First-principles data

RhMg2Sr in Cmcm, No. 63, (001)-oriented surface, thickness t = 8.0 Å by GGA-PBEsol => electronic DOS in a window of about ±0.2 eV centered on the Fermi energy 0.562 states/eV per atom
ZnAg2La6 in P-3m1, No. 164, (10-10)-oriented surface, thickness t = 14.1 Å by GGA-PBEsol (remark: doubtful) => electronic DOS in a window of about ±0.2 eV centered on the Fermi energy 1.178 states/eV per atom
Ga4Ir2Sr3 in C2/m, No. 12, (010)-oriented surface, thickness t = 4.5 Å by vdW-DF => electronic DOS in a window of about ±0.2 eV centered on the Fermi energy 0.507 states/eV per atom
InAuHf in I4/mmm, No. 139, (110)-oriented surface, thickness t = 9.5 Å by HSE12 => electronic DOS in a window of about ±0.2 eV centered on the Fermi energy 0.342 states/eV per atom
NbYSi in P4/nmm, No. 129 by GGA-PBEsol => electronic DOS in a window of about ±0.2 eV centered on the Fermi energy 1.029 states/eV per atom
RhCaSi in P4/nmm, No. 129, (101)-oriented surface, thickness t = 14.0 Å by HISS => electronic DOS in a window of about ±0.2 eV centered on the Fermi energy 0.401 states/eV per atom
AlAgSr2 in P21/m, No. 11 by HSE12s => electronic DOS in a window of about ±0.2 eV centered on the Fermi energy 0.519 states/eV per atom
Al3Cu7Ag2 in Imm2, No. 44, (010)-oriented surface, thickness t = 16.6 Å by LDA => electronic DOS in a window of about ±0.2 eV centered on the Fermi energy 0.283 states/eV per atom
BiAgSTe in P4/nmm, No. 129, (100)-oriented surface, thickness t = 11.7 Å by MS1 => electronic DOS in a window of about ±0.2 eV centered on the Fermi energy 0.063 states/eV per atom
Zn3Au2Nb in P4/mmm, No. 123, (110)-oriented surface, thickness t = 8.1 Å by HISS => electronic DOS in a window of about ±0.2 eV centered on the Fermi energy 0.261 states/eV per atom
AlZn2BaGe in I4mm, No. 107, (100)-oriented surface, thickness t = 13.3 Å by r²SCAN+SOC => electronic DOS in a window of about ±0.2 eV centered on the Fermi energy 0.362 states/eV per atom
In2Pt, slab model of the (101) surface, approx. thickness 11 Å, Cd instead of the outermost In by r²SCAN => electronic DOS in a window of about ±0.2 eV centered on the Fermi energy 0.482 states/eV per atom
AuPtCa2 in P4/mmm, No. 123 by optB88-vdW (remark: doubtful) => electronic DOS in a window of about ±0.2 eV centered on the Fermi energy 0.413 states/eV per atom
Sn3IrLa3Ge2 in P-62m, No. 189, (10-10)-oriented surface, thickness t = 13.2 Å by r²SCAN (remark: doubtful: the cells may differ in a second way, such as a distortion that only some of them made, so their differences needn't come from the stated change) => electronic DOS in a window of about ±0.2 eV centered on the Fermi energy 0.411 states/eV per atom
AlB2-type Zn2Sc by TM => electronic DOS in a window of about ±0.2 eV centered on the Fermi energy 0.666 states/eV per atom, mean carrier speed at the Fermi energy 4.945 10⁵ m/s
CeSbTe in P4/nmm, No. 129 by LDA => electronic DOS in a window of about ±0.2 eV centered on the Fermi energy 3.469 states/eV per atom, spin polarization near the Fermi level 83.30 %, maximum local spin moment 0.582 μB
Zn2ZrSc in Fm-3m, No. 225, (110)-oriented surface, thickness t = 4.7 Å by r²SCAN (remark: doubtful) => electronic DOS in a window of about ±0.2 eV centered on the Fermi energy 1.289 states/eV per atom
Pt5Fe in P4/mmm, No. 123, (110)-oriented surface, thickness t = 5.8 Å by HSE => electronic DOS in a window of about ±0.2 eV centered on the Fermi energy 0.524 states/eV per atom, spin polarization near the Fermi level -18.52 %, maximum local spin moment 3.733 μB
Ti2TaZn6 in P6/mmm, (10-10) surface, 18.9 Å film by HSE => electronic DOS in a window of about ±0.2 eV centered on the Fermi energy 0.509 states/eV per atom
AlGa2Fe6 in C2/m, No. 12, (100)-oriented surface, thickness t = 5.9 Å by r²SCAN+rVV10 => electronic DOS in a window of about ±0.2 eV centered on the Fermi energy 0.519 states/eV per atom, spin polarization near the Fermi level -26.75 %, maximum local spin moment 3.164 μB
Cu2YbLiP2 in P-3m1, No. 164, (10-10)-oriented surface, thickness t = 3.4 Å by GGA-PBEsol (remark: doubtful) => electronic DOS in a window of about ±0.2 eV centered on the Fermi energy 1.218 states/eV per atom
TiTaMoIr in F-43m, (110) surface, 8.9 Å film by BEEF-vdW => electronic DOS in a window of about ±0.2 eV centered on the Fermi energy 0.733 states/eV per atom
GaZnCuIr in I-4m2, No. 119, (100)-oriented surface, thickness t = 7.6 Å by TM => electronic DOS in a window of about ±0.2 eV centered on the Fermi energy 0.405 states/eV per atom
Co4HfGe6 in I-42m, No. 121, (001)-oriented surface, thickness t = 12.8 Å by r²SCAN+rVV10 => electronic DOS in a window of about ±0.2 eV centered on the Fermi energy 0.414 states/eV per atom
WNb4Si3 in I4/mcm, No. 140, (101)-oriented surface, thickness t = 6.7 Å by HSE => electronic DOS in a window of about ±0.2 eV centered on the Fermi energy 0.454 states/eV per atom
InTeS2 in R-3m, (11-20) surface, 3.8 Å film by r²SCAN+D3(BJ)-ATM (remark: doubtful: the k-points may have missed a band edge, or a crossing of bands) => electronic DOS in a window of about ±0.2 eV centered on the Fermi energy 0.105 states/eV per atom
Co5NbSc4 in P4/mmm, No. 123, (101)-oriented surface, thickness t = 12.1 Å by HSE => electronic DOS in a window of about ±0.2 eV centered on the Fermi energy 0.344 states/eV per atom, spin polarization near the Fermi level 15.59 %, maximum local spin moment 2.202 μB
La2Ni2Sn in P4/mbm by optB86b-vdW => electronic DOS in a window of about ±0.2 eV centered on the Fermi energy 0.744 states/eV per atom
Sc6In2N in Fm-3m, (111) surface, 5.1 Å film by r²SCAN+SOC => electronic DOS in a window of about ±0.2 eV centered on the Fermi energy 1.359 states/eV per atom
Cu2CaSi in R-3m, No. 166, (11-20)-oriented surface, thickness t = 4.1 Å by GGA-PBEsol => electronic DOS in a window of about ±0.2 eV centered on the Fermi energy 0.361 states/eV per atom
ZnNiHfMg in F-43m, No. 216, (110)-oriented surface, thickness t = 6.7 Å by vdW-DF-cx => electronic DOS in a window of about ±0.2 eV centered on the Fermi energy 0.780 states/eV per atom
W3TaSi8 in C2/m, No. 12, (001)-oriented surface, thickness t = 11.9 Å by GGA-PBEsol => electronic DOS in a window of about ±0.2 eV centered on the Fermi energy 0.456 states/eV per atom